HSE06 gives a threefold-coordinated C atom (Si_3≡C•) near the interface of SiO2 on polar 4H-SiC faces (0.8 Å into the 4H-SiC from interface 2, the C face, (000-1), of 4H-SiC against SiO2, total charge 0, reaction: C-H + H2O → C-OH + H2) (remark: one path at one site in one model; an end point may not be fully relaxed; more than one step, with one saddle converged; not checked against measurements) an activation energy of the forward reaction of 4.32 eV. r²SCAN gives a regular Si-Si bond near the interface of SiO2 on Si(001) (model 3) (1.6 Å into the Si from interface 1, total charge +1, reaction: Si-H-Si → Si-Si + H on a nearby anion) (remark: one path at one site in one model; not checked against measurements) an activation energy of the forward reaction of 1.42 eV.